DFT results

formula	space group	functional	remark	mixing energy relative to CsRb2InBr4 and CsRb2InCl4 in the P2/m structure [meV/atom]
CsRb2InBrCl3	No. 6	PET-OMat-S (machine-learned potential)	doubtful: the cell and its end members may not have kept one structure	4.931